DFT results

crystal & space group & method & VB spin splitting [meV] & coefficient α of the SOC-induced valence-band spin splitting [eV Å] & CB spin splitting [meV] & conduction band spin splitting parameter α_c [eV Å] \\
\hline
calcium selenate & Cmce & r2SCAN + SOC & 0.00 & 0.00 & 0.00 & 0.00 \\
Na₂H₄Te₂O₇ & P-1 & r2SCAN + SOC & 0.00 & 0.00 & 0.00 & 0.00 \\